Calculated properties

A nearest-neighbor F$_{\mathrm{i}}$–Sn$_{\mathrm{Ga}}$ pair in hexagonal GaN (defect charge 0, Cs point symmetry) was studied in HSE06 at r²SCAN's lattice, where its ⟨d(F–Ga)⟩ over 2 Ga neighbors of the defect F equals 2.006 Å.